Calculated properties

Formula  Space group  Case  Functional  Remark  CBM depth below vacuum [eV]
Zr4S7Se  Cm  freestanding sheet, 1 layer thick  r²SCAN  -  5.3
(100) Ga5P3As2 surface  Imm2  5.9-Å-thick slab  LDA+SOC  -  5.1
SrSn2Se3 (strontium tin selenide)  Pmc21  (110) facet, 11.3-Å-thick slab  r²SCAN  -  3.2
(11-20) NiGeO3 surface  R-3  9.9-Å-thick slab  HSE03  -  4.5
TiS3 (titanium sulfide)  -  point defect S_Ti (q = 0) in a sheet, 32-atom simulation cell  WC  doubtful  4.9
(100) AgZnPS4 surface  I-4  8.5-Å-thick slab  PBEsol  -  3.7
CaBe2P2 (calcium beryllium phosphide)  P-3m1  (10-11) facet, 8.7-Å-thick slab  r²SCAN  -  2.6
MgSb2F8  C2/m  sheet, 1 layer  PBEsol+D3(BJ)  -  1.3
Sr3As2  P-3m1  (0001) surface, 13.5 Å film  TASK  -  0.7
Ba2SrS3  P-3m1  (10-10) surface, 11.4 Å film  AM05  -  1.6
RbBaBr3 (rubidium barium bromide)  Pmmn  (100) facet, 12.2-Å-thick slab  r²SCAN  -  1.0
MoSTe  -  point defect W_Mo (8-fold site) in a sheet, site fraction 1/12  r²SCAN  -  4.1
CrOCl  Pmmn  sheet, 1 layer  r2SCAN+rVV10  -  4.9
MgZnO2 (magnesium zinc oxide)  I41/amd  (001) facet, 6.4-Å-thick slab  PBEsol  -  3.2
Ba2In2O5  C2/m  (001) surface, 17.8 Å film  optB86b-vdW  -  3.9
Ga2PAs  -  (110) surface slab, with a thickness of about 10 Å  SOGGA  -  4.2
CaAg2GeF8  Cmmm  (010) surface, 7.6 Å film  r²SCAN  -  4.0
(100) In4GaAs2Sb3 surface  Imm2  4.4-Å-thick slab  r²SCAN  -  3.9
Ba5SnS6 (barium tin sulfide)  C2/m  (010) facet, 6.6-Å-thick slab  LDA  -  2.3
MnPdO4  C2/m  sheet, 1 layer  HISS  not the ground state  6.2
KPF6  R-3  (11-20) surface, 14.6 Å film  PBEsol  -  1.9
(010) Pb3SnSSe3 surface  Cm  4.2-Å-thick slab  r²SCAN  -  3.1
RaF2  Fm-3m  (110) surface, 4.5 Å film  PBEsol  -  1.1
KNaGe2As2  -  (11-20) surface slab, thickness ≈ 8 Å, In substituted for the outermost Na  PBEsol  -  2.8